{"compound": "RbNaAl2Si2", "space_group": "P4mm", "method": "PET-OMat-S (machine-learned potential)", "energy of formation [eV/atom]": -0.07}
{"compound": "Ca3Mg", "space_group": "P-6m2", "method": "HSE06", "energy of formation [eV/atom]": 0.05}
{"compound": "WSiO4", "space_group": "I41md", "method": "PBEsol", "energy of formation [eV/atom]": -2.18}
{"compound": "In3PAsSb", "space_group": "P3m1", "method": "r2SCAN", "energy of formation [eV/atom]": -0.30}
{"compound": "Cd2Be3S2Te3", "space_group": "R3m", "method": "PBEsol", "energy of formation [eV/atom]": -0.40}
{"compound": "V2NbFe", "space_group": "Fm-3m", "method": "RPA@PBEsol", "remark": "doubtful: it includes the strain energy of another functional's geometry", "energy of formation [eV/atom]": -0.04}
{"compound": "Mo3IrCuAl3", "space_group": "P3m1", "method": "PET-OMAD-S (machine-learned potential)", "energy of formation [eV/atom]": -0.08}
{"compound": "IrCu3", "space_group": "P63/mmc", "method": "HSE06", "energy of formation [eV/atom]": 0.19}
{"compound": "LiAu2Si", "space_group": "Fm-3m", "method": "r2SCAN+rVV10", "energy of formation [eV/atom]": -0.26}
{"compound": "MgAg2SnS4", "space_group": "P-42m", "method": "HSE06", "energy of formation [eV/atom]": -0.64}
{"compound": "Y3Sc2AlN6", "space_group": "P4/mmm", "method": "r2SCAN+SOC", "energy of formation [eV/atom]": -1.73}
{"compound": "Ga5PAs2Sb2", "space_group": "Imm2", "method": "vdW-DF2", "remark": "doubtful: it includes the strain energy of another functional's geometry", "energy of formation [eV/atom]": -0.18}